Computed values

crystal & case & method & remark & ¹⁷O quadrupole coupling C_Q (eQV_zz/h) [MHz] & asymmetry parameter of the nuclear quadrupole interaction \\
\hline
amorphous InGaZnO4 & O atom (bonded to 1 In, 1 Ga and 2 Zn; 2.76 Å from the defect) at interstitial H (charge -1; as H on metal; nearest metals Zn at 1.8 Å, Ga at 1.8 Å, In at 2.1 Å, In at 2.7 Å and Zn at 3.1 Å) & r2SCAN meta-GGA & such values missed their lab check; a learned potential made the glass; usually not the lowest form at this charge & -3.18 & 0.74 \\